lithium oxide (Li2O) in P42/mnm, no. 136, Pnnm starting model; rigid-ion Morse (force field); structural energy difference relative to the Fm-3m form 111.1 meV per atom
Br4F4Pb3Sn in Cm, no. 8; rVV10; minimum optical phonon frequency ω_min at the Γ point (imaginary modes negative) 32.19 cm-1
PtNi5 in P4/mmm; WC; D(E) averaged from about 0.2 eV below to about 0.2 eV above EF 1.673 states/eV per atom; spin polarization P close to the Fermi level -74.46 %; maximum site-projected spin moment 0.708 μB
N2OTi2 in I4/mmm, no. 139, with the lattice vectors of Zr2N2O; HSE06; calculated band gap 1.85 eV
ScRhAg2 in I4/mmm; MS2; formation enthalpy -0.39 eV atom⁻¹
W3N in P6322; revTPSS; D(E) averaged from about 0.2 eV below to about 0.2 eV above EF 0.518 states/eV per atom
F5GeIn in C2/c, no. 15, with the lattice vectors of GeBiF5; r2SCAN; minimum optical phonon frequency ω_min at the Γ point (imaginary modes negative) -65.18 cm-1; orientationally averaged electronic relative permittivity εr,∞ 2.407; polarization-averaged long-wavelength refractive index 1.552
LaY3 in P-6m2; SevenNet-l3i5 (machine-learned potential); cell volume per atom 33.8 A^3/atom